Crystal, Space group, Theory, Result
SrZn2Al2, "I4/mmm, no. 139", r2SCAN+rVV10, photon-energy span of the hyperbolic band 0.00 eV; metric chroma (C*) 2; L* 80; CIELAB red–green component -2; CIELAB b* -1; minimum plasma frequency over polarization directions 5.64 eV
double perovskite Ba2CaMoO6, -, r2SCAN+rVV10, computed EP at the smallest direct gap 0.00 eV